First-principles data

r²SCAN+D3(BJ)+SOC gives the (100) surface of Ti3Bi in I4/mcm (10.7 Å film) a density of states within about 0.2 eV of the Fermi level of 1.244 states/eV per atom. vdW-DF-C09 predicts that a (10-10) surface slab of Mg1 Rh2 (≈13 Å thick, Mg → Al substitution at the outermost Mg sites) has a density of states within about 0.2 eV of the Fermi level of 0.775 states/eV per atom. HSE06 predicts that an Ag2 Ca2 Ge2 La1(11-20) slab in R-3m (slab thickness = 4.6 Å) has a density of states within about 0.2 eV of the Fermi level of 0.512 states/eV per atom. r²SCAN+SOC gives a Cu1 Hf1 Sc1(110) slab in I4mm (slab thickness = 8.9 Å) a density of states within about 0.2 eV of the Fermi level of 0.987 states/eV per atom. PBEsol gives the (11-20) surface of CoPt2Ni4 in R3m (5.2 Å film) a density of states within about 0.2 eV of the Fermi level of 1.650 states/eV per atom, a spin polarisation near the Fermi level of -74.25 % and a largest spin moment on one atom of 2.003 μB. r²SCAN+SOC predicts that a Ru2 Ta1 Ti3(110) slab in P4/mmm (slab thickness = 8.6 Å) has a density of states within about 0.2 eV of the Fermi level of 0.725 states/eV per atom. r2SCAN gives a Fe1 Ir3 Zn2(010) slab in Cmmm (slab thickness = 19.0 Å) a density of states within about 0.2 eV of the Fermi level of 0.531 states/eV per atom, a spin polarisation near the Fermi level of 2.21 % and a largest spin moment on one atom of 3.404 μB. r2SCAN gives Au3 Cu2 Ge1 in P4/mmm a density of states within about 0.2 eV of the Fermi level of 0.299 states/eV per atom. TASK predicts that an Au1 P1 Sr1(100) slab in I-4m2 (slab thickness = 6.4 Å) has a density of states within about 0.2 eV of the Fermi level of 0.412 states/eV per atom. HSE06 predicts that a B1 C1 Co1 La1(001) slab in P4/nmm (slab thickness = 7.7 Å) (remark: doubtful: the cells may be in different spin or electronic states, so their differences needn't come from the stated change) has a density of states within about 0.2 eV of the Fermi level of 0.105 states/eV per atom, a spin polarisation near the Fermi level of -15.32 % and a largest spin moment on one atom of 1.361 μB. PBEsol predicts that an Au3 Y1(001) slab in Pmmn (slab thickness = 5.1 Å) has a density of states within about 0.2 eV of the Fermi level of 0.374 states/eV per atom. PBEsol predicts that a (010) surface slab of Al4 Ir1 Rh1 (around 7 Å in thickness, indices relative to the ordered structure's axes) has a density of states within about 0.2 eV of the Fermi level of 0.391 states/eV per atom. r²SCAN+SOC gives a Ca1 Ga1 Pd1 Sr1(110) slab in Amm2 (slab thickness = 10.7 Å) a density of states within about 0.2 eV of the Fermi level of 0.643 states/eV per atom. vdW-DF2 gives the (010) surface of YPdGa2 in Cmcm (10.0 Å film) a density of states within about 0.2 eV of the Fermi level of 0.529 states/eV per atom. WC predicts that an Au1 V5(100) slab in Cmmm (slab thickness = 8.7 Å) has a density of states within about 0.2 eV of the Fermi level of 1.268 states/eV per atom. HSE12s gives the (001) surface of TiW2 in I4/mmm (9.5 Å film) a density of states within about 0.2 eV of the Fermi level of 1.170 states/eV per atom.